Computed values

Crystal	Symmetry	Case	Functional	Remark	Result
zinc-blende cadmium selenide	-	-1.5% uniaxial strain along [001]	bond-order (force field)	-	wavenumber of the lowest-lying optical phonon at the Brillouin zone centre (negative if imaginary) 226.7 cm⁻¹
gallium nitride	-	-1% biaxial strain in the (0001) plane	Stillinger-Weber (force field)	-	wavenumber of the lowest-lying optical phonon at the Brillouin zone centre (negative if imaginary) 172.6 cm⁻¹
Fe₂CoNi	P4mm	-	PET-OMat-S (machine-learned potential)	-	wavenumber of the lowest-lying optical phonon at the Brillouin zone centre (negative if imaginary) 71.58 cm⁻¹
Sn₅C₃	P4̄3m	-	DFT (PBE)	-	wavenumber of the lowest-lying optical phonon at the Brillouin zone centre (negative if imaginary) 74.76 cm⁻¹
titanium nitride	-	-4.5% biaxial strain in the (001) plane	MEAM (force field)	-	wavenumber of the lowest-lying optical phonon at the Brillouin zone centre (negative if imaginary) 320.9 cm⁻¹
CoIrGeSi	Pmn2₁	-	MACE-MPA-0 (machine-learned potential)	doubtful: it relaxed to a cell whose proportions differ from the given one's by over 8%	wavenumber of the lowest-lying optical phonon at the Brillouin zone centre (negative if imaginary) 85.86 cm⁻¹
rutile SnO2	P42/mnm	+1.5% shear strain between [100] and [001]	DFT (PBE)	-	wavenumber of the lowest-lying optical phonon at the Brillouin zone centre (negative if imaginary) 108.8 cm⁻¹
La2MnTi3O10	I-4m2	-	SevenNet-0 (machine-learned potential)	-	wavenumber of the lowest-lying optical phonon at the Brillouin zone centre (negative if imaginary) 48.65 cm⁻¹
Al₃As₂Sb	I4̄m2	-	PET-OMAD-S (machine-learned potential)	-	wavenumber of the lowest-lying optical phonon at the Brillouin zone centre (negative if imaginary) 69.46 cm⁻¹
boron arsenide	P6₃/mmc	-	DFT (LDA)	-	wavenumber of the lowest-lying optical phonon at the Brillouin zone centre (negative if imaginary) 22.45 cm⁻¹
KLiSe	P4/nmm	+1.6% uniaxial strain along [100], other dimensions held	DFT (PBEsol)	-	wavenumber of the lowest-lying optical phonon at the Brillouin zone centre (negative if imaginary) 89.81 cm⁻¹; average electronic part of the relative permittivity 4.115; mean long-wavelength refractive index 2.029
AlCoNi	P3m1	-	MACE-MPA-0 (machine-learned potential)	-	wavenumber of the lowest-lying optical phonon at the Brillouin zone centre (negative if imaginary) 117.2 cm⁻¹
tungsten diselenide	-	free-standing 2D crystal	MACE-MPA-0 (machine-learned potential)	-	wavenumber of the lowest-lying optical phonon at the Brillouin zone centre (negative if imaginary) 155.1 cm⁻¹
CuInO2	R3m	-	DFT (PBEsol)	-	wavenumber of the lowest-lying optical phonon at the Brillouin zone centre (negative if imaginary) 53.77 cm⁻¹
tungsten diarsenide	P6₃/mmc	-	DFT (PBEsol)	-	wavenumber of the lowest-lying optical phonon at the Brillouin zone centre (negative if imaginary) 45.28 cm⁻¹
TiMo₂NbSi₄	Pmm2	-	PET-MAD-S 1.6 (machine-learned potential)	-	wavenumber of the lowest-lying optical phonon at the Brillouin zone centre (negative if imaginary) 105.3 cm⁻¹
WNb3	P2/m	-	DFT (LDA)	-	wavenumber of the lowest-lying optical phonon at the Brillouin zone centre (negative if imaginary) 138.9 cm⁻¹
InAlO₃	P6₃/mmc	+2% biaxial strain in the (10-10) plane	DFT (PBE)	-	wavenumber of the lowest-lying optical phonon at the Brillouin zone centre (negative if imaginary) 86.39 cm⁻¹
MoNbN₂	P4/mmm	-	RPBE	-	wavenumber of the lowest-lying optical phonon at the Brillouin zone centre (negative if imaginary) -317.2 cm⁻¹
Mn₂Co₄SiSb	R3̄m	-	PET-OMat-S (machine-learned potential)	-	wavenumber of the lowest-lying optical phonon at the Brillouin zone centre (negative if imaginary) 131.6 cm⁻¹
TaCr₂	P6₃/mmc	at 20 GPa	DFT (PBEsol)	-	wavenumber of the lowest-lying optical phonon at the Brillouin zone centre (negative if imaginary) 93.46 cm⁻¹
MgCd2ZnSe4	R3m	-	SevenNet-0 (machine-learned potential)	-	wavenumber of the lowest-lying optical phonon at the Brillouin zone centre (negative if imaginary) 31.11 cm⁻¹
Cr₂MoO₉	Cmmm	-	PET-OMAD-S (machine-learned potential)	-	wavenumber of the lowest-lying optical phonon at the Brillouin zone centre (negative if imaginary) -525.8 cm⁻¹
ordered Hf₀.₂₅Ti₀.₇₅	P4/mmm	+6.75% shear strain between [110] and [001]	PET-OMAD-S (machine-learned potential)	-	wavenumber of the lowest-lying optical phonon at the Brillouin zone centre (negative if imaginary) 90.38 cm⁻¹
Li2GaAlGe2	R3m	-	DFT (PBEsol)	-	wavenumber of the lowest-lying optical phonon at the Brillouin zone centre (negative if imaginary) 73.58 cm⁻¹
NbWTe4	P-6m2	-	rVV10	-	wavenumber of the lowest-lying optical phonon at the Brillouin zone centre (negative if imaginary) 21.26 cm⁻¹
Ge₂Sb₂S₅	P3̄m1	-	DFT (LDA)	-	wavenumber of the lowest-lying optical phonon at the Brillouin zone centre (negative if imaginary) -45.98 cm⁻¹
C14 TaMn₂	-	+1.6% biaxial strain in the (0001) plane, other dimensions held	CHGNet 0.3.0 (machine-learned potential)	-	wavenumber of the lowest-lying optical phonon at the Brillouin zone centre (negative if imaginary) 21.71 cm⁻¹
TiNbCSi	R3m	-	PET-OMat-S (machine-learned potential)	-	wavenumber of the lowest-lying optical phonon at the Brillouin zone centre (negative if imaginary) 162.7 cm⁻¹
ordered Sn₀.₅Ge₀.₅Se₂	Cmmm	-	MACE-MPA-0 (machine-learned potential)	doubtful: it relaxed to a cell whose proportions differ from the given one's by over 8%	wavenumber of the lowest-lying optical phonon at the Brillouin zone centre (negative if imaginary) -57.96 cm⁻¹
VWCN	R3m	-	PET-OMAD-S (machine-learned potential)	-	wavenumber of the lowest-lying optical phonon at the Brillouin zone centre (negative if imaginary) 209.3 cm⁻¹
SrMgF4	P4/mmm	-	PET-MAD-S 1.6 (machine-learned potential)	-	wavenumber of the lowest-lying optical phonon at the Brillouin zone centre (negative if imaginary) -59.14 cm⁻¹